{"formula": "N1 Ta2", "sg": "P-3m1", "case": "random distribution of Mo on the Ta sublattice, 12.1 per 100 lattice sites, or 18% of the Ta sites", "xc": "GGA-PBEsol", "remark": "a cell changed shape, which a film might not allow", "minimum Mo–Mo nearest-neighbor distance [Å]": 2.73, "d_min(Mo–N) [Å]": 2.12, "d_min(Mo–Ta) [Å]": 2.74, "minimum N–N nearest-neighbor distance [Å]": 2.83, "d_min(N–Ta) [Å]": 2.10, "minimum Ta–Ta nearest-neighbor distance [Å]": 2.81}
{"formula": "Al8 Mo3", "sg": "C2/m", "case": "random distribution of Mo on the Al sublattice, 6.1 per 100 lattice sites, or 8% of the Al sites", "xc": "GGA-PBEsol", "minimum Mo–Mo nearest-neighbor distance [Å]": 2.46, "d_min(Mo–Al) [Å]": 2.52, "minimum Al–Al nearest-neighbor distance [Å]": 2.61}
{"formula": "Al5Mo", "sg": "R-3c", "case": "antisite disorder, long-range order parameter 0.74, where 1 is ordered and 0 random", "xc": "GGA-PBEsol", "minimum Mo–Mo nearest-neighbor distance [Å]": 2.52, "d_min(Mo–Al) [Å]": 2.57, "minimum Al–Al nearest-neighbor distance [Å]": 2.59}
{"formula": "MoSi2", "sg": "I4/mmm", "case": "randomly placed Si vacancies, 3.2 per 100 lattice sites, or 5% of the Si sites", "xc": "GGA-PBEsol", "minimum Mo–Mo nearest-neighbor distance [Å]": 3.10, "d_min(Mo–Si) [Å]": 2.51, "minimum Si–Si nearest-neighbor distance [Å]": 2.51}